Simulation summary

With r2SCAN+rVV10, we obtain for the band of the torsion of CH3 bonded to three Ru (one mode per cell) at the reacting site before the step Me* → CH2* + H* (earlier: Me is adsorbed alone) on clean Ru(0001) (1.0 nm² surface cell) (remark: such values missed their lab check in r2SCAN+rVV10) a harmonic vibrational frequency of 487 cm⁻¹ and a harmonic freq. (deuterated, H → D) of 347 cm⁻¹.